compound	space group	method	remark	E_mix (ref. UPt₅ and UNi₅, both F-43m) [meV atom⁻¹]
UNi4Pt	R3m	HISS	doubtful: it includes the strain energy of another functional's geometry	21.44